First-principles data

tetragonal Ag2MgSiSe4 in I-42m, tetragonal (+1.5% strain applied along the [001] axis) was studied in TM, where its theoretical band gap equals 0.96 eV.
CoCuAl2 in Imm2 was studied in DFT (r2SCAN) (remark: without LO-TO splitting), where its top optical phonon equals 406 cm-1.